## Ba2Pd2SeS3 in Pm
HSE12 results
theoretical band gap: 1.66 eV